Simulation summary

At the VASP (mBJ) level, 1 × 10¹⁶ cm⁻³ doped 4H-BN with a thickness of 10 µm shows a breakdown voltage (BV) of 5640 V, a peak breakdown field of 6.96 MV/cm and a v_drift of electrons at breakdown of 0.913 10⁷ cm/s.
According to diode avalanche simulation with ionisation coefficients from HSE06-matched PBE bands and PBE phonons, a doped AlGa3P4 layer (d = 2.5 µm, N = 8·10¹⁵ cm⁻³) has a breakdown voltage (BV) of 112 V.
At the Quantum ESPRESSO (PBE) level, 9 µm of 3C-BN, doped to 2e15 cm⁻³ shows a breakdown voltage (BV) of 3140 V, a peak breakdown field of 3.73 MV/cm, a field required for an electron-initiated impact ionization coefficient of 10⁴/cm of 7.22 MV/cm and a v_drift of electrons at breakdown of 1.67 10⁷ cm/s.
At the Quantum ESPRESSO (PBE) level, 3C-C (thickness 20 µm, doping 5e15 cm⁻³) shows a breakdown voltage (BV) of 2270 V, a v_drift of electrons at breakdown of 1.70 10⁷ cm/s and an impact ionisation threshold for holes of 6.30 eV.
According to VASP (PBE), 20 µm of 3C-SiC, doped to 4e15 cm⁻³ has a breakdown voltage (BV) of 739 V, a peak breakdown field of 1.02 MV/cm and a field required for an electron-initiated impact ionization coefficient of 10⁴/cm of 1.08 MV/cm.
At the VASP (PBE) level, a 10-micron film of 2H BP doped to a level of 6 x 10^15 per cm³ shows a breakdown voltage (BV) of 376 V, a peak breakdown field of 0.951 MV/cm, a field required for an electron-initiated impact ionization coefficient of 10⁴/cm of 1.13 MV/cm and a v_drift of electrons at breakdown of 1.04 10⁷ cm/s.
At the VASP (mBJ) level, 1.3 µm of InP, doped to 1.5e16 cm⁻³ shows a breakdown voltage (BV) of 60.0 V, a tunneling current density at breakdown (log10) of -15.6 A/cm², an impact-ionization threshold energy of electrons Eth,e of 3.29 eV, a v_drift of electrons at breakdown of 0.545 10⁷ cm/s and a field at which the hole ionization coefficient β equals 10⁴ cm⁻¹ of 0.437 MV/cm.
At the VASP (mBJ) level, a 40-micron film of 2H GaN doped to a level of 2 x 10^15 per cm³ shows a breakdown voltage (BV) of 6160 V and a v_drift of electrons at breakdown of 0.989 10⁷ cm/s.
According to VASP (mBJ), a doped AlAs layer (d = 1 µm, N = 1·10¹⁵ cm⁻³) has a breakdown voltage (BV) of 50.6 V and an impact-ionization threshold energy of electrons Eth,e of 3.51 eV.
At the VASP (PBE) level, a doped GaAs layer (d = 0.5 µm, N = 1·10¹⁵ cm⁻³) shows a breakdown voltage (BV) of 13.7 V, a tunneling current density at breakdown (log10) of 3.33 A/cm², a v_drift of electrons at breakdown of 0.553 10⁷ cm/s and a field at which the hole ionization coefficient β equals 10⁴ cm⁻¹ of 0.215 MV/cm.
At the VASP (mBJ) level, a doped Al3GaSb4 layer (d = 0.65 µm, N = 1·10¹⁵ cm⁻³) shows a breakdown voltage (BV) of 20.0 V, a v_drift of electrons at breakdown of 0.476 10⁷ cm/s and a field at which the hole ionization coefficient β equals 10⁴ cm⁻¹ of 0.308 MV/cm.
According to VASP (mBJ), 20 µm of 2H-Al3InN4, doped to 4e15 cm⁻³ has a breakdown voltage (BV) of 6610 V, a peak breakdown field of 4.09 MV/cm, a tunneling current density at breakdown (log10) of -3.83 A/cm², a field required for an electron-initiated impact ionization coefficient of 10⁴/cm of 5.01 MV/cm and a v_drift of electrons at breakdown of 0.744 10⁷ cm/s.
At the Quantum ESPRESSO (PBE) level, 20 µm of 2H-Al2AsP, doped to 4e15 cm⁻³ shows a breakdown voltage (BV) of 312 V, a field required for an electron-initiated impact ionization coefficient of 10⁴/cm of 0.590 MV/cm and an impact ionisation threshold for holes of 2.70 eV.
According to Quantum ESPRESSO (PBE), a 3.3-µm-thick 4H-Al3GaN4 layer with a doping concentration of 7 × 10¹⁵ cm⁻³ has a breakdown voltage (BV) of 1310 V, a tunneling current density at breakdown (log10) of -4.16 A/cm², a field required for an electron-initiated impact ionization coefficient of 10⁴/cm of 5.72 MV/cm and an impact ionisation threshold for holes of 4.21 eV.
According to VASP (mBJ), an Al3InP4 layer with thickness d = 0.7 µm and doping N = 3·10¹⁶ cm⁻³ has a breakdown voltage (BV) of 51.2 V, an impact-ionization threshold energy of electrons Eth,e of 3.56 eV and a v_drift of electrons at breakdown of 0.626 10⁷ cm/s.
According to VASP (PBE), a doped AlGaAs2 layer (d = 1.1 µm, N = 1·10¹⁵ cm⁻³) has a breakdown voltage (BV) of 35.8 V, a tunneling current density at breakdown (log10) of -9.24 A/cm² and a field at which the hole ionization coefficient β equals 10⁴ cm⁻¹ of 0.347 MV/cm.